Computed values

Al7BN8 [Cm, No. 8], indium-on-aluminum substitution, ordered compound, not a random alloy, Wyckoff site 4b, 4 × N at d_avg = 1.90 Å
functional: r2SCAN with HSE06 band edges
remark: a further charge may be stable
highest stable charge: 2 e